{"compound": "TiV₂", "space_group": "Fd3̄m", "system": "neutral point defect Vac_V, calculated in a cell of 24 atoms", "method": "WC", "mean density of states in a window of roughly ±0.4 eV centred on EF [states/eV per atom]": 1.606}
{"compound": "FrK2As", "space_group": "Fm-3m", "method": "r2SCAN", "calculated widest gap in the density of states around EF [eV]": 1.093, "calculated HOMO-LUMO energy gap ΔEHL [eV]": 1.093}
{"compound": "KAuBr3", "space_group": "C2/m", "system": "(100) surface, 5.4 Å film", "method": "HISS", "calculated band gap Eg [eV]": 1.50}
{"compound": "Ti4SiBi2", "space_group": "I4/mcm", "method": "HSE06", "mean density of states in a window of roughly ±0.4 eV centred on EF [states/eV per atom]": 0.710}
{"compound": "(001) ScFe₄P₂ surface", "space_group": "P4₂/mnm", "system": "film thickness 5.3 Å", "method": "PBEsol", "⟨dNN⟩ [Å]": 2.297, "film thickness measured between the outermost atomic centers [Å]": 3.741, "shortest interatomic contact [Å]": 2.232}
{"compound": "Zr₃S₂Se₄", "space_group": "P3m1", "system": "point defect N_Se (site 4 of 4), 1 out of 16", "method": "rVV10", "energy of substitution [eV]": 1.03}
{"compound": "NiSe₂", "space_group": "I4₁/amd", "method": "PBEsol", "formation energy from the elements [eV/atom]": -0.28, "measured": "NiSe2 (Pa-3): formation enthalpy = -115.5 kJ/mol, or -0.399 eV/atom (298.15 K, direct reaction calorimetry)"}
{"compound": "(101) Nb₄VGa₃ surface", "space_group": "I4/mcm", "system": "film thickness 11.1 Å", "method": "HISS", "remark": "doubtful: it includes the strain energy of another functional's geometry", "surface energy σ [J/m2]": 2.56}
{"compound": "(101̄0) TeO₃ surface", "space_group": "R3̄c", "system": "film thickness 5.7 Å", "method": "r²SCAN+D4", "ionisation energy [eV]": 8.90}
{"compound": "β-Bi₂Ti₄O₁₁", "system": "point defect As_Bi, 1 out of 6", "method": "HSE06", "calculated widest gap in the density of states around EF [eV]": 3.590, "calculated HOMO-LUMO energy gap ΔEHL [eV]": 3.590, "measured": "undoped Bi2Ti4O11 (monoclinic, C2/c): optical gap = 3.24 eV (powder, UV-Vis diffuse reflectance)"}
{"compound": "MgZn₃Si₂O₈", "space_group": "Imm2", "system": "neutral point defect V_Zn (4-fold site), calculated in a cell of 28 atoms", "method": "PBEsol+U", "total spin moment per cell [μ_B]": 2, "maximum local spin moment [μ_B]": 0.308}
{"compound": "NaNb₃O₈", "space_group": "Pmmn", "system": "point defect Hf_Nb (4-fold site), 1 out of 12", "method": "r²SCAN+D3(BJ)", "energy of substitution [eV]": 0.52}